Computed values

Q: What does rev-vdW-DF2 give for PbTiCl6 in R3 (+2% biaxial strain in the (0001) plane)?
A: The strain energy is 2.396 meV per atom and the average of the two in-plane principal stresses (tension taken as positive) is 0.690 GPa.

Q: What does PBEsol give for spinel O4Sc2Zn (biaxial ε_∥ = -1%, (001) plane)?
A: The strain energy is 1.763 meV per atom and the average of the two in-plane principal stresses (tension taken as positive) is -2.457 GPa.

Task: estimate the PET-OMat-S+D3(BJ) (machine-learned potential) result for pyrochlore Mn2O7Y2 (-0.75% uniaxial deformation along [001]).
Answer: strain energy 0.536 meV per atom and uniaxial stress (tension positive) -2.028 GPa

Q: What does PBE give for aluminium vanadate (AlVO4) in I-4m2 (biaxial ε_∥ = +0.5%, (100) plane)?
A: The strain energy is 0.396 meV per atom and the average of the two in-plane principal stresses (tension taken as positive) is 1.573 GPa.

Task: estimate the PET-OMat-S (machine-learned potential) result for Li2TaNbO6 in Amm2 (-1.5% biaxial strain in the (100) plane).
Answer: strain energy 2.273 meV per atom and average of the two in-plane principal stresses (tension taken as positive) -1.749 GPa

Task: estimate the r²SCAN result for Ge3Ru4Si in R3 (biaxial ε_∥ = -1%, (0001) plane).
Answer: strain energy 3.849 meV per atom and average of the two in-plane principal stresses (tension taken as positive) -4.293 GPa

Task: estimate the r²SCAN result for HfN3NbZr in I4mm (biaxial ε_∥ = -1%, (110) plane).
Answer: strain energy 5.124 meV per atom and average of the two in-plane principal stresses (tension taken as positive) -6.961 GPa

Task: estimate the PBE result for RbKCa2F6 in Fm-3m (+3% uniaxial strain along [001], other dimensions held).
Answer: strain energy 4.419 meV per atom and uniaxial stress (tension positive) 2.621 GPa

Q: What does PBEsol give for Ba2LaNbO6 in C2/m (biaxial ε_∥ = -2%, (001) plane)?
A: The strain energy is 7.226 meV per atom and the average of the two in-plane principal stresses (tension taken as positive) is -3.572 GPa.

Q: What does PET-MAD-S 1.6 (machine-learned potential) give for CdS2Zn in P3m1 ((0001)-plane biaxial strain: +4.5%, cell clamped out of plane)?
A: The strain energy is 37.28 meV per atom and the average of the two in-plane principal stresses (tension taken as positive) is 5.435 GPa.

Q: What does PET-OMAD-S (machine-learned potential) give for cubic rubidium fluorosilicate in Fm-3m (-0.5% uniaxial deformation along [001])?
A: The strain energy is 0.029 meV per atom and the uniaxial stress (tension positive) is -0.108 GPa.

Q: What does SevenNet-l3i5 (machine-learned potential) give for AsIn3PSb in Cm (biaxial ε_∥ = +1.2%, (100) plane)?
A: The strain energy is 2.276 meV per atom and the average of the two in-plane principal stresses (tension taken as positive) is 0.987 GPa.